Simulation summary

| Compound | Case | Functional | Remark | ¹⁷O quadrupole coupling C_Q (eQV_zz/h) [MHz] |
|---|---|---|---|---|
| InGaZnO₄ with an amorphous structure | O atom (bonded to 2 Ga and 2 Zn; 3.86 Å from the defect) at an O vacancy holding one H (charge +1; as H on metal; the missing O was bonded to 1 In, 2 Ga and 1 Zn; nearest metals Ga at 1.8 Å, Zn at 2.1 Å, In at 2.3 Å, Ga at 2.3 Å and Ga at 3.4 Å) | HSE06 on r2SCAN geometries | such values missed their lab check; a learned potential made the glass | -3.80 |